First-principles data

Within PBEsol on HSE06 geometries, Feᵢ in gallium(III) arsenide (GaAs) (charge +2, spin 2, about C3v symmetry, nucleus: As with 1 Fe at 2.48 Å and 4 Ga at 2.51 to 2.55 Å, 2.48 Å from the atom with the most spin, mean of 3 alike) (remark: the isotropic part lacks core polarization; in a test radical the isotropic part was over 25% off the all-electron value) is found to have an isotropic hyperfine coupling to arsenic-75 of 5.14 MHz and a ⁷⁵As anisotropic HFCC (A∥ − A_iso)/2 of 4.80 MHz.